W2Se3Te (space group Imm2), -0.5% biaxial strain in the (010) plane by PBE+D3(BJ) → cell length a 3.319 Å, unit-cell parameter b 26.28 Å, lattice constant c 5.739 Å, density 9.717 g cm⁻³, mean NN distance 2.565 Å, shortest center-to-vertex distance in the Se coordination polyhedron 2.528 Å